Simulation summary

crystal; symmetry; theory; result
orthorhombic CaMgZn; Pnma; r2SCAN; DOS at the Fermi level 0.54 per eV per atom
triclinic C8H20S2Si2; P-1; r2SCAN+rVV10; "closest C–H contact distance 1.09 Å; closest C–S contact distance 1.81 Å; closest Si–C contact distance 1.86 Å"
rhombohedral Ca2Rh3Au; R-3m; r2SCAN; "free-carrier plasma frequency 3.31 eV; Fermi-surface rms average of vF 3.62 ×10⁵ m/s; ρλ 19.0 ×10⁻¹⁶ Ω m²; lowest plasma frequency ωp 1.82 eV; max. plasma freq. 3.84 eV; figure of merit ρλ along the optimal transport axis 14.5 ×10⁻¹⁶ Ω m²"
tetragonal Fe2NiCuN; P4/mmm; r2SCAN; "abs(CQ) for N 0.530 MHz; position of the highest-frequency peak in the nitrogen NQR spectrum 0.485 MHz"
tetragonal Y4Ni3In16; P4/mmm; r2SCAN; "ε″ (interband, 0.5 eV) 82; ε″ (interband, 0.75 eV) 59; ε″ (interband, 1 eV) 42; ε″ (interband, 1.25 eV) 39; ε″ (interband, 1.5 eV) 36; ε″ (interband, 2 eV) 31"
tetragonal Na2BeSiSe4; I-4; r2SCAN; volume per atom 23.5 Å³ per atom
monoclinic KNa2Ni2O4; P21/c; r2SCAN+U; "hole effective mass along b 1.9 mₑ; mh* at 25° from [101] 23 mₑ"
monoclinic Zn3SeS2; Cc; r2SCAN; CBM effective mass 0.18 mₑ
monoclinic LiAcIrO5; C2/c; r2SCAN shifted to the HSE06 gap; "theoretical absorption onset relative to the band gap 0.22 eV; threshold energy for direct absorption of 10 per micrometer 1.86 eV; direct absorption coefficient at 589 nm 11 per μm; limiting efficiency of a 0.5-micrometre-thick solar cell based on the direct absorption spectrum 23.3 %"
rhombohedral NaInBr3; R3; r2SCAN+rVV10; CBM effective mass 1.40 mₑ
tetragonal BaAuInGe2; I4mm; r2SCAN; "ε″ (interband, 0.5 eV) 86; ε″ (interband, 0.75 eV) 28; ε″ (interband, 1 eV) 25; ε″ (interband, 1.25 eV) 20; ε″ (interband, 1.5 eV) 13; ε″ (interband, 2 eV) 10"
Ag2HP3O9; P-1; HSE06; theoretical electronic band gap 3.94 eV